First-principles data

crystal	space group	functional	lowest optical phonon at the zone centre (negative if imaginary) [cm⁻¹]
ScIn2N3	Immm	PET-OMat-S (machine-learned potential)	125.8